Simulation summary

formula  space group  theory  remark  mixing enthalpy with respect to Imm2 MgZn6O7 and Imm2 MgCd6O7 [meV per atom]
orthorhombic Cd4 Mg1 O7 Zn2  Imm2  TM  doubtful: it includes the strain energy of another functional's geometry  6.091